Simulation summary

Q: What does rVV10 give for a 2D sheet of W$_{2}$S$_{3}$Se [No. 10] (layer count 4)?
A: The calculated band gap is 0.98 eV.

Q: What does DFT-HSE06 give for a neutral oxygen vacancy defect in a sheet of MgTiO$_{3}$ (30-site supercell)?
A: The calculated widest gap near the Fermi level is 4.379 eV and the calculated gap between filled and empty levels is 0.209 eV.

Task: estimate the PET-OMat-S (machine-learned potential) result for TiNbRu2 [P4/mmm].
Answer: lowest optical phonon at the zone centre (negative if imaginary) 136.2 cm⁻¹

Q: What does DFT-PBE give for neutral antisite manganese on the tantalum sublattice (site 2 of 2) in Ta$_{4}$MnS$_{8}$ [No. 194] (26-atom host supercell, chemical potentials taken from the elemental phases)?
A: The formation energy is 1.96 eV.

Q: What does PET-OMat-S (machine-learned potential) give for RuNi$_{2}$Si$_{6}$ [No. 71]?
A: The volume is 13.9 Å³ per atom.

Q: What does DFT-PBEsol give for D03 Ti$_{3}$Nb?
A: The density of states within about 0.4 eV of the Fermi level is 2.000 states/eV per atom and the largest spin moment on one atom is 0.007 μB.

Task: estimate the DFT-PBEsol result for the (0001) surface of WSiGe [No. 153] (thickness t = 11.1 Å).
Answer: work function 4.45 eV

Q: What does PBE+D3(BJ) give for a 2D sheet of TiSnS$_{2}$Se$_{2}$ [No. 12] (1-layer slab)?
A: The calculated band gap is 0.00 eV.